First-principles data

BaPb2Br5Cl (Cm) / PET-OMat-S (machine-learned potential) / formation energy: -1.5 eV/atom
AgAlSTe (I2<sub>1</sub>2<sub>1</sub>2<sub>1</sub>) / r2SCAN / formation energy: -0.6 eV/atom
ZrZnAg<sub>2</sub> (I-4m2) / r2SCAN / formation energy: -0.1 eV/atom
Hf<sub>2</sub>N<sub>2</sub>S (P6<sub>3</sub>/mmc) / r2SCAN / formation energy: -2.1 eV/atom
Ca<sub>3</sub>Zn (P-6m2) / HSE06 / formation energy: 0.0 eV/atom
LaAgSb (I4<sub>1</sub>md) / HSE06 (remark: doubtful: it includes the strain energy of another functional's geometry) / formation energy: -0.9 eV/atom
Ga4PAs2Sb (P-42m) / PET-OMAD-S (machine-learned potential) / formation energy: -0.3 eV/atom
RuN2 (Pnnm) / PBEsol / formation energy: 0.2 eV/atom
Ti3C (Cmcm) / PET-OMat-S (machine-learned potential) / formation energy: -0.4 eV/atom
Ga<sub>2</sub>SSe<sub>2</sub> (I4<sub>1</sub>md) / PBEsol+D3 (remark: doubtful: it includes the strain energy of another functional's geometry) / formation energy: -0.6 eV/atom
NaCaSb (F-43m) / PBEsol / formation energy: -0.8 eV/atom
V<sub>4</sub>C<sub>3</sub>O (Cmmm) / r2SCAN+rVV10 / formation energy: -1.0 eV/atom
Te4As3PSe2 (Cm) / PET-OMAD-S+D3(BJ) (machine-learned potential) / formation energy: 0.0 eV/atom
Rb<sub>3</sub>SeF (Pm-3m) / r2SCAN / formation energy: -1.9 eV/atom
Sn<sub>7</sub>Si<sub>5</sub>C<sub>2</sub> (R3m) / HSE06 / formation energy: 0.6 eV/atom
Ir2NiCuAl4 (Cmmm) / r2SCAN / formation energy: -0.7 eV/atom
Hf<sub>5</sub>In (P-62m) / PET-OMat-S (machine-learned potential) / formation energy: -0.1 eV/atom
HfV<sub>2</sub>Rh<sub>9</sub> (P-3m1) / RPA@r2SCAN / formation energy: -0.5 eV/atom
SnSi<sub>5</sub>C<sub>6</sub> (P3m1) / HSE06 (remark: doubtful: it includes the strain energy of another functional's geometry) / formation energy: 0.0 eV/atom
Hf4InC2Se (P-6m2) / HSE06 (remark: doubtful: it includes the strain energy of another functional's geometry) / formation energy: -1.1 eV/atom
Cu2Ge3O8 (C2/m) / HSE06 (remark: not the ground state) / formation energy: -1.3 eV/atom
beta-AgAlO<sub>2</sub> / HSE06 / formation energy: -2.0 eV/atom
Hf3Se4Te2 (P3m1) / rVV10 / formation energy: -1.1 eV/atom
NaBiS<sub>2</sub> (R-3m) / PET-OMAD-S (machine-learned potential) / formation energy: -0.5 eV/atom
In<sub>2</sub>Sc<sub>3</sub>P<sub>3</sub>N<sub>2</sub> (C2/m) / PBEsol / formation energy: -0.8 eV/atom
Hf<sub>3</sub>NiIr<sub>2</sub>Cu<sub>3</sub>Al<sub>3</sub> (Imm2) / MACE-MPA-0 (machine-learned potential) / formation energy: -0.6 eV/atom
V<sub>4</sub>GaGe (P4/mmm) / optB88-vdW (remark: doubtful: it includes the strain energy of another functional's geometry) / formation energy: -0.2 eV/atom
LaMnCoP<sub>2</sub> (I-4m2) / PET-OMat-S (machine-learned potential) / formation energy: -1.0 eV/atom
NaBiTi<sub>2</sub>O<sub>6</sub> (Imm2) / r2SCAN (remark: doubtful) / formation energy: -2.6 eV/atom
Ca<sub>2</sub>PbTe<sub>3</sub> (P-3m1) / PET-OMAD-S (machine-learned potential) / formation energy: -1.2 eV/atom
Na2SrSnTe4 (I-42m) / HSE06 / formation energy: -1.0 eV/atom
ScV<sub>3</sub>O<sub>6</sub> (R3) / PBEsol / formation energy: -2.6 eV/atom